Q: What does unimolecular rate theory on PBE0-D3(BJ) give for gaseous Al(CH3CH(CH2)CH3)2(iPr-amd) (10 Pa in 100 Pa of N2, iPr-amd: N,N'-diisopropylacetamidinate) (remark: the same calculation in ωB97M-V missed its lab check on main-group rates)?
A: The log10(total rate constant/s⁻¹) for single-step unimolecular thermal decomposition at 100 °C is -13.1, the log10(total rate constant/s⁻¹) for single-step unimolecular thermal decomposition at 200 °C is -7.6, the log10(total rate constant/s⁻¹) for single-step unimolecular thermal decomposition at 300 °C is -3.9, the log10(total rate constant/s⁻¹) for single-step unimolecular thermal decomposition at 400 °C is -1.4 and the thermal decomposition temperature, defined by k = 0.01 s⁻¹ for total one-step unimolecular decomposition is 375 °C.

Q: What does unimolecular rate theory on PBE0-D3(BJ) give for gaseous Al(C2H5)2Cp (partial pressure 10 Pa in 100 Pa of N<sub>2</sub>) (remark: the same calculation in ωB97M-V missed its lab check on main-group rates)?
A: The log10(total rate constant/s⁻¹) for single-step unimolecular thermal decomposition at 100 °C is -9.3, the log10(total rate constant/s⁻¹) for single-step unimolecular thermal decomposition at 200 °C is -4.6, the log10(total rate constant/s⁻¹) for single-step unimolecular thermal decomposition at 300 °C is -1.5, the log10(total rate constant/s⁻¹) for single-step unimolecular thermal decomposition at 400 °C is 0.6 and the thermal decomposition temperature, defined by k = 0.01 s⁻¹ for total one-step unimolecular decomposition is 280 °C.

Q: What does unimolecular rate theory on ωB97M(2)//PBE0-D3(BJ) give for gaseous Zn(C2H5)(dmap) (10 Pa in 100 Pa of N2, dmap: 1-dimethylamino-2-propoxide) (remark: the same calculation in ωB97M-V missed its lab check on main-group rates)?
A: The log10(total rate constant/s⁻¹) for single-step unimolecular thermal decomposition at 100 °C is -7.6, the log10(total rate constant/s⁻¹) for single-step unimolecular thermal decomposition at 200 °C is -3.2, the log10(total rate constant/s⁻¹) for single-step unimolecular thermal decomposition at 300 °C is -0.2, the log10(total rate constant/s⁻¹) for single-step unimolecular thermal decomposition at 400 °C is 1.8 and the thermal decomposition temperature, defined by k = 0.01 s⁻¹ for total one-step unimolecular decomposition is 235 °C.

Task: estimate the unimolecular rate theory on ωB97M(2)//PBE0-D3(BJ) result for gaseous AlH2(N(CH3)2) (partial pressure 10 Pa in 100 Pa of N<sub>2</sub>) (remark: the same calculation in ωB97M-V missed its lab check on main-group rates).
Answer: log10(total rate constant/s⁻¹) for single-step unimolecular thermal decomposition at 100 °C -9.9, log10(total rate constant/s⁻¹) for single-step unimolecular thermal decomposition at 200 °C -4.9, log10(total rate constant/s⁻¹) for single-step unimolecular thermal decomposition at 300 °C -1.7, log10(total rate constant/s⁻¹) for single-step unimolecular thermal decomposition at 400 °C 0.6 and thermal decomposition temperature, defined by k = 0.01 s⁻¹ for total one-step unimolecular decomposition 290 °C